DFT results

compound & space group & case & method & remark & result \\
\hline
cubic TiRu2Si & Fm-3m & +1% uniaxial strain along [110] & TM & - & near-Fermi-level density of states (DOS, window half-width ≈ 0.2 eV) 0.021 states/eV per atom; E(ε) − E(0) 1.382 meV per atom; applied uniaxial stress (σ > 0 for tension) 3.625 GPa \\
trigonal TaPt2S2Se4 & P3m1 & +1% uniaxial strain along [11-20] & HSE06+D3(BJ) & - & near-Fermi-level density of states (DOS, window half-width ≈ 0.2 eV) 0.191 states/eV per atom \\
tetragonal ZnY2Pd3 & P4/mmm & on the lattice of MgY2Pd3 & r²SCAN+SOC & doubtful: the k-mesh, or the interpolation on it, may be too coarse & near-Fermi-level density of states (DOS, window half-width ≈ 0.2 eV) 0.512 states/eV per atom \\
Mo3Co4Sn2 & P-3m1 & - & HSE & - & near-Fermi-level density of states (DOS, window half-width ≈ 0.2 eV) 0.379 states/eV per atom; spin polarisation in the vicinity of the Fermi level 32.32 %; highest spin moment of any atom 1.857 μ_B \\